Computed values

crystal	space group	system	theory	Zn off-centering distance d_off [Å]
alpha-Ga2O3	R-3c	Zn dopant on a Ga site, net charge -1 e	r²SCAN	0.13